Relaxed structures from a DFT study of an ordered monolayer of the amine C8H19N (R-NH2 → RNH2*, R = octyl) on bare Ir(111)

They can include metastable forms, forms that only their symmetry keeps from distorting, and reference structures, such as a clean host or a free molecule. Many lattices were held, and may come from another functional. Learned potentials proposed many of the starting structures, and made any amorphous part.

A slab (8 C, 19 H, 12 Ir and 1 N atoms), relaxed in rev-vdW-DF2 with the first 6 atoms held:
40
Lattice="-4.0664 -2.3477 0 0 -4.6954 0 0 0 36" pbc="T T F"
Ir -2.711 -3.13 1
Ir 0 -3.13 1
Ir -1.355 -0.783 1
Ir -1.355 -3.913 3.213
Ir -2.711 -1.565 3.213
Ir 0 -1.565 3.213
Ir -2.718 -4.699 5.439
Ir -0.005 -4.693 5.429
Ir -1.353 -2.353 5.429
Ir -2.709 -3.128 7.615
Ir -1.352 -0.786 7.617
Ir -4.05 -5.473 7.682
N -0.198 -3.21 9.86
H -1.148 -2.816 9.94
H -0.268 -4.224 10.026
H -3.2 -3.866 10.446
H -2.356 -5.399 10.702
C -3.341 -4.905 10.803
C -3.872 -4.952 12.232
H -0.806 -2.124 12.253
H -4.04 -6.006 12.529
H -2.789 -3.225 12.968
H -1.982 -4.768 13.281
C -2.975 -4.275 13.267
H -0.507 -1.455 14.637
C -3.588 -4.307 14.666
H -3.802 -5.357 14.946
H -2.51 -2.61 15.474
C -2.729 -3.66 15.75
H -1.746 -4.169 15.796
C -3.381 -3.698 17.132
H -0.305 -0.856 17.084
H -3.586 -4.751 17.407
H -2.338 -1.989 17.945
C -2.538 -3.041 18.224
H -1.549 -3.536 18.263
C -3.192 -3.094 19.605
H -0.112 -0.252 19.595
H -3.348 -4.135 19.933
H -2.576 -2.591 20.366

A slab (8 C, 19 H, 12 Ir and 1 N atoms), relaxed in rev-vdW-DF2 with the first 6 atoms held:
40
Lattice="-4.0664 -2.3477 0 0 -4.6954 0 0 0 36" pbc="T T F"
Ir -2.711 -3.13 1
Ir 0 -3.13 1
Ir -1.355 -0.783 1
Ir -1.355 -3.913 3.213
Ir -2.711 -1.565 3.213
Ir 0 -1.565 3.213
Ir -2.704 -4.7 5.426
Ir -1.342 -2.353 5.442
Ir -4.057 -2.346 5.428
Ir -2.705 -3.134 7.615
Ir -1.347 -0.781 7.614
Ir -0.01 -3.127 7.685
N -3.809 -5.566 9.855
H -2.866 -5.149 9.909
H -3.706 -6.58 10.011
H -0.811 -1.552 10.5
H -1.637 -3.1 10.734
C -0.656 -2.597 10.828
C -0.1 -2.667 12.248
H -3.169 -4.53 12.259
H -3.991 -6.073 12.528
H -1.184 -0.954 13.014
H -1.97 -2.505 13.336
C -0.982 -2.004 13.304
H -3.422 -3.884 14.649
C -0.345 -2.034 14.694
H -0.138 -3.084 14.982
H -1.391 -5.012 15.48
H -2.187 -1.858 15.814
C -1.194 -1.366 15.773
H -3.632 -3.258 17.128
C -0.559 -1.4 17.162
H -0.363 -2.451 17.449
H -1.605 -4.381 17.965
H -2.414 -5.923 18.247
C -1.42 -5.437 18.238
C -0.804 -0.815 19.634
H -3.889 -2.66 19.663
H -0.648 -1.863 19.943
H -1.449 -5.032 20.387

A slab (8 C, 19 H, 12 Ir and 1 N atoms), relaxed in rev-vdW-DF2 with the first 6 atoms held:
40
Lattice="-4.0664 -2.3477 0 0 -4.6954 0 0 0 36" pbc="T T F"
Ir -2.711 -3.13 1
Ir 0 -3.13 1
Ir -1.355 -0.783 1
Ir -1.355 -3.913 3.213
Ir -2.711 -1.565 3.213
Ir 0 -1.565 3.213
Ir -2.704 -4.688 5.433
Ir -4.051 -2.353 5.436
Ir -1.351 -2.349 5.426
Ir -4.055 -5.488 7.615
Ir -1.353 -5.473 7.616
Ir -2.721 -3.139 7.689
H -1.547 -3.514 9.931
N -2.482 -3.081 9.866
H -2.38 -2.071 10.039
H -3.649 -4.726 10.343
H -0.319 -0.815 10.719
C -3.437 -3.73 10.779
H -1.987 -4.449 12.202
C -2.923 -3.856 12.212
H -1.931 -1.94 12.37
H -3.652 -4.453 12.791
C -2.666 -2.54 12.938
H -3.6 -6.64 12.957
H -1.222 -3.344 14.329
C -2.155 -2.749 14.364
H -1.161 -0.844 14.594
H -2.882 -3.367 14.924
C -1.893 -1.465 15.143
H -2.824 -5.563 15.186
H -0.451 -2.307 16.523
C -1.387 -1.717 16.563
H -0.397 -4.515 16.834
H -2.116 -2.347 17.105
C -1.14 -5.138 17.364
H -2.071 -4.543 17.386
H -3.791 -3.629 18.801
C -0.668 -0.708 18.792
H -0.494 -4.466 19.343
H -1.414 -1.294 19.355

A slab (16 C, 38 H, 28 Ir and 2 N atoms), relaxed in rev-vdW-DF2 with the first 14 atoms held:
84
Lattice="-9.4882 -2.3477 0 0 -4.6954 0 0 0 36" pbc="T T F"
Ir -6.777 -5.478 1
Ir -4.066 -5.478 1
Ir -8.133 -3.13 1
Ir -5.422 -3.13 1
Ir -2.711 -3.13 1
Ir 0 -3.13 1
Ir -1.355 -0.783 1
Ir -8.133 -6.261 3.213
Ir -6.777 -3.913 3.213
Ir -4.066 -3.913 3.213
Ir -1.355 -3.913 3.213
Ir -5.422 -1.565 3.213
Ir -2.711 -1.565 3.213
Ir 0 -1.565 3.213
Ir -8.142 -4.699 5.441
Ir -5.428 -4.694 5.445
Ir -2.714 -4.694 5.408
Ir -0.001 -4.695 5.436
Ir -4.079 -2.351 5.422
Ir -1.349 -2.352 5.424
Ir -6.775 -2.347 5.428
Ir -6.781 -5.478 7.627
Ir -4.048 -5.48 7.616
Ir -8.129 -3.129 7.614
Ir -2.711 -3.135 7.592
Ir -1.376 -0.78 7.612
Ir -5.408 -3.125 7.69
Ir 0 -3.124 7.699
N -5.472 -3.201 9.88
N -0.204 -3.222 9.896
H -6.101 -4.008 9.992
H -3.534 -3.957 10.038
H -1.222 -3.34 9.977
H -9.261 -6.475 10.111
H -8.768 -3.707 10.096
H -5.989 -2.351 10.138
C -4.233 -3.377 10.671
C -9.178 -4.486 10.773
H -3.78 -2.38 10.816
H -7.321 -5.491 11.093
H -0.534 -1.699 11.34
C -8.081 -4.966 11.711
H -4.985 -5.066 11.765
H -2.48 -4.993 11.991
C -4.454 -4.118 11.984
H -7.569 -4.079 12.13
H -9.016 -6.782 12.479
C -3.142 -4.448 12.694
H -5.114 -3.544 12.663
C -8.519 -5.87 12.864
H -2.609 -3.514 12.96
H -6.577 -2.079 13.118
H -9.281 -5.346 13.473
C -7.331 -6.258 13.745
H -3.904 -1.522 13.675
C -3.361 -5.292 13.95
H -1.402 -1.509 13.99
H -6.832 -5.337 14.104
H -4.031 -4.748 14.644
H -8.173 -3.371 14.599
C -2.075 -0.966 14.684
C -7.676 -2.444 14.944
H -1.532 -4.74 14.969
H -5.721 -3.343 15.155
H -8.419 -6.621 15.58
H -2.871 -2.74 15.638
C -6.45 -2.796 15.785
C -2.322 -1.821 15.927
H -0.374 -2.745 15.964
H -5.937 -1.863 16.092
H -2.994 -1.277 16.619
H -7.286 -4.556 16.726
C -1.039 -2.203 16.663
H -0.493 -1.285 16.945
C -6.765 -3.628 17.028
H -4.796 -4.545 17.222
H -1.831 -3.983 17.648
H -7.48 -3.074 17.666
C -5.515 -3.974 17.835
C -1.289 -3.057 17.904
H -5 -3.062 18.179
H -0.346 -3.344 18.397
H -1.899 -2.513 18.643
H -5.754 -4.58 18.723

A slab (16 C, 38 H, 28 Ir and 2 N atoms), relaxed in rev-vdW-DF2 with the first 14 atoms held:
84
Lattice="-5.4218 -4.6954 0 1.3555 -7.0432 0 0 0 36" pbc="T T F"
Ir -4.066 -10.174 1
Ir -2.711 -7.826 1
Ir 0 -7.826 1
Ir -4.066 -5.478 1
Ir -1.355 -5.478 1
Ir -2.711 -3.13 1
Ir 0 -3.13 1
Ir -4.066 -8.608 3.213
Ir -1.355 -8.608 3.213
Ir -2.711 -6.261 3.213
Ir 0 -6.261 3.213
Ir -4.066 -3.913 3.213
Ir -1.355 -3.913 3.213
Ir 0 -1.565 3.213
Ir -2.707 -9.396 5.419
Ir -4.069 -7.044 5.402
Ir -1.358 -7.046 5.436
Ir -5.418 -4.698 5.41
Ir -0.011 -4.703 5.436
Ir -1.365 -2.36 5.44
Ir -2.702 -4.698 5.474
Ir -4.059 -10.184 7.598
Ir -2.732 -7.817 7.615
Ir 0.024 -7.829 7.607
Ir -4.085 -5.497 7.635
Ir 0.024 -3.125 7.621
Ir -1.331 -5.488 7.709
Ir -2.712 -3.116 7.693
H -2.362 -9.214 9.853
H -1.713 -6.716 9.938
N -1.34 -5.755 9.898
N -2.981 -2.9 9.862
H -3.436 -3.762 10.195
H 0.588 -6.415 10.339
H -2.078 -5.149 10.271
H -1.498 -1.51 10.275
H 0.384 -4.668 10.386
H -0.986 -3.162 10.454
C -0.094 -5.618 10.687
C -1.826 -2.486 10.681
C -0.307 -5.67 12.198
C -2.093 -2.413 12.179
H -1.51 -8.693 12.394
H -0.726 -6.649 12.494
H -1.057 -4.915 12.497
H -2.513 -3.372 12.542
H -3.988 -9.15 12.594
H -0.393 -1.138 12.571
H -3.681 -10.883 12.688
H -0.04 -2.855 12.687
C -0.804 -2.096 12.939
C 0.998 -5.408 12.952
C 0.839 -5.348 14.471
C -0.978 -2.034 14.453
H -0.376 -8.307 14.707
H 0.094 -4.574 14.73
H -2.849 -8.798 14.799
H 0.419 -6.301 14.841
H -4.669 -5.488 14.838
H -1.405 -2.99 14.813
H -3.878 -3.48 14.926
H -4.352 -7.216 14.954
C -3.268 -9.746 15.189
C 0.323 -1.744 15.202
C -3.381 -9.654 16.71
C 0.14 -1.675 16.717
H -4.118 -8.877 16.981
H -1.646 -8.397 16.956
H -0.617 -0.904 16.959
H -3.787 -10.6 17.112
H -3.569 -5.122 17.145
H -2.661 -3.076 17.072
H -0.292 -2.63 17.076
H -3.244 -6.847 17.263
C -2.037 -9.346 17.371
C -4 -6.077 17.494
C -2.089 -9.255 18.895
C -4.243 -6.021 19.002
H -2.79 -8.473 19.225
H -2.42 -10.206 19.34
H -1.1 -9.016 19.316
H -4.979 -5.239 19.255
H -4.647 -6.978 19.373
H -3.319 -5.807 19.562

A slab (16 C, 38 H, 28 Ir and 2 N atoms), relaxed in rev-vdW-DF2 with the first 14 atoms held:
84
Lattice="-9.4882 -2.3477 0 0 -4.6954 0 0 0 36" pbc="T T F"
Ir -6.777 -5.478 1
Ir -4.066 -5.478 1
Ir -8.133 -3.13 1
Ir -5.422 -3.13 1
Ir -2.711 -3.13 1
Ir 0 -3.13 1
Ir -1.355 -0.783 1
Ir -8.133 -6.261 3.213
Ir -6.777 -3.913 3.213
Ir -4.066 -3.913 3.213
Ir -1.355 -3.913 3.213
Ir -5.422 -1.565 3.213
Ir -2.711 -1.565 3.213
Ir 0 -1.565 3.213
Ir -9.486 -7.04 5.438
Ir -8.136 -4.698 5.423
Ir -5.41 -4.695 5.428
Ir -2.712 -4.696 5.431
Ir -6.776 -2.343 5.407
Ir -4.062 -2.344 5.443
Ir -1.345 -2.347 5.44
Ir -6.775 -5.487 7.597
Ir -8.113 -3.126 7.619
Ir -5.443 -3.123 7.617
Ir -2.713 -3.124 7.618
Ir -1.353 -0.783 7.617
Ir -4.083 -5.478 7.693
Ir -0.011 -3.133 7.69
N -9.177 -5.495 9.855
N -3.921 -5.408 9.882
H -8.276 -4.99 9.865
H -3.098 -4.789 9.94
H -8.975 -6.484 10.056
H -5.659 -4.261 10.118
H -3.621 -1.662 10.129
H -1.15 -1.723 10.283
C -5.022 -4.911 10.746
C -0.631 -2.54 10.819
H -5.635 -5.78 11.044
H -1.393 -3.298 11.08
H -3.891 -3.282 11.57
H -8.681 -3.573 11.721
C -4.506 -4.124 11.95
C -9.403 -4.347 12.055
H -7.924 -5.922 12.269
H -2.885 -0.786 12.441
H -5.371 -3.657 12.46
H -0.655 -1.475 12.689
C -8.662 -5.385 12.898
C -3.686 -4.922 12.964
H -9.376 -6.152 13.258
H -4.331 -5.688 13.438
H -2.376 -3.306 13.561
H -7.233 -3.984 13.708
C -3.052 -4.041 14.043
C -7.934 -4.755 14.085
H -6.466 -1.633 14.313
H -3.84 -3.44 14.54
H -1.507 -0.755 14.596
H -8.664 -4.21 14.716
C -7.168 -5.753 14.95
C -2.276 -4.83 15.097
H -7.873 -6.496 15.371
H -2.958 -0.85 15.595
H -5.678 -4.353 15.655
H -0.923 -3.232 15.652
C -6.392 -5.084 16.084
C -1.599 -3.954 16.151
H -4.936 -1.962 16.353
H -7.09 -4.49 16.706
H -2.362 -3.34 16.669
H -0.049 -0.675 16.656
C -5.633 -6.065 16.976
C -0.808 -4.76 17.183
H -6.347 -2.098 17.405
H -4.143 -4.644 17.702
H -1.485 -0.787 17.675
H -8.926 -5.513 17.769
C -4.864 -5.376 18.103
C -0.126 -3.889 18.236
H -4.304 -1.405 18.715
H -5.549 -4.831 18.773
H -0.867 -3.313 18.815
H -9.034 -6.842 18.949

A slab (8 C, 19 H, 16 Ir and 1 N atoms), relaxed in rev-vdW-DF2 with the first 8 atoms held:
44
Lattice="-5.4218 0 0 0 -4.6954 0 0 0 36" pbc="T T F"
Ir -2.711 -3.13 1
Ir 0 -3.13 1
Ir -4.066 -0.783 1
Ir -1.355 -0.783 1
Ir -4.066 -3.913 3.213
Ir -1.355 -3.913 3.213
Ir -2.711 -1.565 3.213
Ir 0 -1.565 3.213
Ir -2.713 -4.687 5.406
Ir -0.002 -4.683 5.442
Ir -4.076 -2.345 5.431
Ir -1.354 -2.344 5.43
Ir -2.715 -3.14 7.611
Ir -4.052 -0.78 7.608
Ir -1.37 -0.773 7.607
Ir -5.417 -3.143 7.692
N -0.143 -2.893 9.864
H -1.037 -2.38 9.88
H -4.816 -2.219 10.072
H -3.713 -0.274 10.342
H -0.768 -0.111 10.419
C -0.156 -3.994 10.852
C -4.179 -4.471 11.218
H -3.538 -3.591 11.428
H -0.672 -3.639 11.768
H -2.316 -1.698 12.069
H -4.837 -1.572 12.254
C -4.198 -0.688 12.445
C -2.813 -1.151 12.897
H -2.179 -0.264 13.093
H -4.687 -0.156 13.287
H -0.944 -3.002 13.884
H -3.469 -2.93 13.942
C -2.862 -2.028 14.149
C -1.488 -2.445 14.673
H -3.403 -1.483 14.948
H -0.881 -1.542 14.874
H -5.04 -4.277 15.695
H -2.164 -4.205 15.734
C -1.557 -3.302 15.938
C -0.179 -3.71 16.458
H -4.997 -2.825 16.719
H -2.101 -2.744 16.724
H -0.254 -4.343 17.357

A slab (8 C, 19 H, 16 Ir and 1 N atoms), relaxed in rev-vdW-DF2 with the first 8 atoms held:
44
Lattice="2.7109 4.6954 0 -2.7109 4.6954 0 0 0 36" pbc="T T F"
Ir 0 1.565 1
Ir -1.355 3.913 1
Ir 1.355 3.913 1
Ir 0 6.261 1
Ir 0 3.13 3.213
Ir -1.355 5.478 3.213
Ir 1.356 5.478 3.213
Ir 0 7.826 3.213
Ir -0.002 0.012 5.432
Ir -1.355 2.349 5.432
Ir 1.35 2.347 5.435
Ir 0.001 4.696 5.424
Ir -1.355 3.919 7.611
Ir 1.354 3.918 7.618
Ir -0.003 6.256 7.621
Ir 0.003 1.56 7.705
N -0.117 1.794 9.867
H -0.067 2.823 9.903
H 1.623 6.225 10.083
H -0.894 5.823 10.322
H 0.344 8.515 10.451
C -1.875 5.886 10.83
C -2.321 4.514 11.315
H 0.941 1.872 11.697
H 2.068 4.585 11.716
H -0.363 3.885 11.997
H 0.841 6.577 12.252
C -1.388 3.992 12.409
C 0.883 7.362 13.031
H -1.305 4.752 13.211
H -0.154 7.466 13.407
H 0.121 2.132 13.811
H 1.362 4.787 14.011
C -0.923 2.209 14.176
C 1.372 5.57 14.794
H -0.908 2.988 14.962
H 0.329 5.645 15.16
H -2.102 5.061 15.577
H -0.851 7.684 15.781
C 2.278 5.125 15.944
C 1.862 3.783 16.545
H -0.431 1.208 16.729
H 0.844 3.837 16.967
H -0.169 8.165 17.353

A slab (8 C, 19 H, 16 Ir and 1 N atoms), relaxed in rev-vdW-DF2 with the first 8 atoms held:
44
Lattice="-5.4218 0 0 0 -4.6954 0 0 0 36" pbc="T T F"
Ir -2.711 -3.13 1
Ir 0 -3.13 1
Ir -4.066 -0.783 1
Ir -1.355 -0.783 1
Ir -4.066 -3.913 3.213
Ir -1.355 -3.913 3.213
Ir -2.711 -1.565 3.213
Ir 0 -1.565 3.213
Ir -2.713 -4.69 5.408
Ir -0.003 -4.69 5.441
Ir -4.08 -2.348 5.432
Ir -1.354 -2.348 5.429
Ir -2.713 -3.137 7.606
Ir -4.049 -0.78 7.612
Ir -1.371 -0.777 7.613
Ir -5.411 -3.13 7.683
N -0.222 -3.123 9.859
H -1.15 -2.68 9.908
H -0.348 -4.117 10.095
H -4.147 -1.685 10.194
H -3.118 -3.925 10.555
C -4.682 -2.461 10.775
C -3.695 -3.451 11.376
H -5.246 -1.958 11.585
H -4.253 -4.266 11.881
H -2.175 -1.991 11.878
H -1.18 -4.251 12.381
C -2.77 -2.776 12.387
C -1.837 -3.744 13.115
H -3.382 -2.239 13.139
H -2.438 -4.548 13.581
H -0.413 -2.232 13.727
H -4.772 -4.481 14.169
C -0.985 -3.062 14.186
C -0.018 -3.998 14.91
H -1.654 -2.586 14.931
H -0.583 -0.124 15.39
H -4.034 -2.46 15.477
C -4.592 -3.282 15.963
H -2.94 -0.013 15.977
C -3.618 -4.209 16.69
H -5.262 -2.798 16.698
H -4.157 -0.302 17.24
H -2.997 -3.66 17.414
